Calculated properties

Compound & Space group & Case & Theory & Remark & Result \\
\hline
the gas-phase reaction AlH(N(CH3)2)2 → AlH(N(CH3)2) + N(CH3)2 & - & - & ωB97M-V//PBE0-D3(BJ) & not checked against measurements & Δ$_{r}$H(298 K) 390.7 kJ/mol \\
the aqueous cleavage of the Si-O bond of Si(OH)3-OPO(OH)2 (a cluster model of phosphosilicate glass) by F⁻ & - & 3 further explicit waters, etchant at 1 mol/L, associative path & PBE0-D3(BJ)/SMD//B3LYP-D4 & this method missed its lab check; the change with temperature is unreliable & log10 of the Eyring rate constant per bond (s⁻¹) at 80 °C and 1 M etchant 7.6 \\
D022 Al$_{3}$Hf & I4/mmm, #139 & D0_22 structure & r2SCAN meta-GGA & not checked against measurements & percentage Hf s character of the projected density of states at the Fermi level 1 %; Hf p contribution to the projected density of states at the Fermi level 1 %; PDOS_Hf-d(E$_{F}$)/ΣPDOS(E$_{F}$) 59 %; percentage Al s character of the projected density of states at the Fermi level 4 %; Al p contribution to the projected density of states at the Fermi level 33 %; PDOS_Al-d(E$_{F}$)/ΣPDOS(E$_{F}$) 2 % \\
Pd$_{2}$Si (palladium silicide) & P-62m, #189 & F bound to the Pd vacancy, lowest-energy Pd site, F coordinated to 1 Si & r²SCAN+rVV10 on rescaled r²SCAN geometries & not checked against measurements & ZPE-uncorrected E$_{bind}$(F_i–vacancy) with attraction taken as positive 0.97 eV; E$_{b}$(F–vacancy) for interstitial F (positive = bound, incl. r²SCAN ZPE) 0.97 eV \\
amorphous In-Ga-Zn oxide (In:Ga:Zn = 10:1:1) & - & O atom (neighbours In at 2.08 Å (which has 3 O), In at 2.16 Å (5 O), In at 2.18 Å (5 O), In at 2.60 Å (6 O); 2.26 Å from the defect) at an O vacancy (charge +1; the missing O was bonded to 3 In; nearest metals In at 1.7 Å, In at 2.1 Å, In at 2.7 Å, In at 3.0 Å and In at 3.5 Å) & HSE06 on r²SCAN geometries & a learned potential made the glass; the structure isn't a minimum in HSE06; this form is never the stable one in HSE06 & spin-up minus spin-down s-electron count in the atomic PAW sphere 0.005 electrons; on-site p spin magnetisation within the PAW radius 0.080 electrons \\
reaction Ti(N(CH3)2)* → Ti(CH3NCH2)* + H* on Si-terminated C54-TiSi2(111) & - & - & optB88-vdW//rev-vdW-DF2 & this method puts whole depositions too far uphill & Δ$_{r}$E for separately adsorbed species 0.49 eV \\
the aqueous oxidation of the Si-H bond of SiH(SiH3)2-H (a cluster model of silicon) by HOCl & - & 3 further explicit waters, etchant at 1 mol/L, one-step oxidation & DLPNO-CCSD(T)/CBS//B3LYP-D4 plus ωB97M-V/SMD solvation & this method missed its lab check; the change with temperature is unreliable; B3LYP-D4 and ωB97M-V disagree, so the saddle may be misplaced & log10 of the Eyring rate constant per bond (s⁻¹) at 80 °C and 1 M etchant -8.0 \\
gas-phase reaction GaCpMe2 → GaMe2 + Cp & - & - & a collision-limit estimate on PBE0-D3(BJ) & not checked against measurements & log10 of an upper bound on the high-pressure rate constant in s⁻¹ at 200 °C -11.7; log10 of an upper bound on the high-pressure rate constant in s⁻¹ at 300 °C -6.2; log10 of an upper bound on the high-pressure rate constant in s⁻¹ at 400 °C -2.4 \\